trigonal In4P2AsSb in P3m1, neutral In vacancy (next to 3 P and 1 Sb), supercell of 32 atoms
functional: r2SCAN+rVV10
remark: doubtful: the moment doesn't fit the electron count, so bands are partly filled on this k-mesh
net μ_spin per cell: 1.172 Bohr magnetons
largest local spin magnetic moment μ_spin: 0.225 Bohr magnetons

monoclinic Hf3ZrS7Te in Pm
functional: HSEsol
remark: doubtful: the average over energy may be far from the value at the Fermi level itself, and can even change the other way
electronic density of states near the Fermi level (within about 0.4 eV): 0.070 states/eV per atom

tetragonal CaY2O2 in I4/mmm, (100)-oriented surface, 7.8 Å thick layer
functional: r²SCAN
average nearest-neighbor distance: 2.430 angstrom
separation of the film's two opposite outermost atomic planes: 6.654 angstrom
smallest interatomic separation: 2.158 angstrom

triclinic Cd4HgSeTe4 in P1
functional: LDA
hole conductivity effective mass (directional harmonic mean): 0.090 m₀